Computed values

1. (110)-oriented intermetallic MoNi2Zn surface (space group P4/mmm, no. 123), 9.3 Å thin film: r²SCAN+rVV10 theoretical VBM–CBM gap 0.00 eV
2. (100)-oriented intermetallic PdAu2Al6 surface (space group Immm, no. 71), 8.5 Å thin film: HSE theoretical VBM–CBM gap 0.00 eV
3. GeO (space group Pca21): HSE theoretical VBM–CBM gap 2.69 eV
4. Au5Al (space group P-62m): HSE theoretical VBM–CBM gap 0.00 eV
5. (001)-oriented CrAsSe surface (space group P213, no. 198), 6.0 Å thin film: r²SCAN theoretical VBM–CBM gap 0.21 eV
6. intermetallic FeCo6Ni2, (001) thin film, approximately 10 Å thick, indexed in the unit cell of the ordered structure: HSE theoretical VBM–CBM gap 0.00 eV
7. TlMoOI4 (space group C2, no. 5): TASK (remark: not the ground state) theoretical VBM–CBM gap 0.44 eV
8. zirconium indium nitride (Zr2InN) (space group R-3m, no. 166): HSE12s theoretical VBM–CBM gap 0.00 eV